Simulation summary

| crystal | case | method | remark | result |
|---|---|---|---|---|
| bare Ru(0001) | reaction Ru(tmm)(CO)3 → C7H5O3Ru* + H* (by C-H scission; Ru(tmm)(CO)3 = tricarbonyl(trimethylenemethane)ruthenium) at a full inhibitor layer of phenol (bound by phenol → C6H5O* + ½ H2; 2.5 per nm²), 1.57 nm² cell, gas at 10 Pa | transition-state theory on r2SCAN+rVV10 | not checked against measurements; assumes that the H is carried off; with estimated vibrations | common logarithm of the net per-site reaction rate in s⁻¹ at 150 °C, competition from other reactions ignored -18.6; common logarithm of the net per-site reaction rate in s⁻¹ at 250 °C, competition from other reactions ignored -15.3; common logarithm of the net per-site reaction rate in s⁻¹ at 350 °C, competition from other reactions ignored -13.0 |
| bare Cu(111) slab | tricarbonyl(1,3-cyclohexadiene)ruthenium adsorbed on a full inhibitor layer of aniline (bound by aniline → C6H6N* + ½ H2; 5.4 per nm²), supercell area 1.48 nm², p_gas = 10 Pa | transition-state theory on optB88-vdW//r2SCAN+rVV10 | not checked against measurements; with estimated vibrations | common logarithm of the fraction of sites occupied by the intact molecule at equilibrium at 250 °C, disregarding reactions -9.4 |
| bare Rh(111) slab | MoCl5 adsorbed on a full inhibitor layer of (dimethylamino)trimethylsilane (bound by SiMe3(NMe2) → SiC5H14N* + ½ H2; 2.0 per nm²), less one molecule per cell,, in-plane cell area 0.99 nm² | optB88-vdW//r2SCAN+rVV10 | not checked against measurements; its electronic state is in doubt; r2SCAN+rVV10's magnetism here may be an artefact | adsorption energy of the intact molecule, negative when bound -3.78 eV |
| OH-terminated a-WO₃ (4.1 OH/nm²) as a model for tungsten native oxide | HfCl4 adsorbed on a full inhibitor layer of butylphosphonic acid (bound by BuPO3H2 + OH* → PC4H10O3* + H2O; 1.4 per nm²), in-plane cell area 1.46 nm² | r2SCAN+rVV10 | one patch of a glass that a learned potential made; the adsorbed precursor has a lower state, perhaps behind a barrier | shortest distance from the molecule's Cl to an inhibitor's H 2.02 Å; shortest distance from the molecule's Hf to an inhibitor's O 2.50 Å; shortest Hf–O distance between the molecule and the surface (Hf in the molecule, O in the surface) 2.19 Å; elevation of the precursor's Hf above the highest non-hydrogen atom of the undisturbed layer -0.3 Å; total Bader charge of the adsorbed molecule -0.02 e |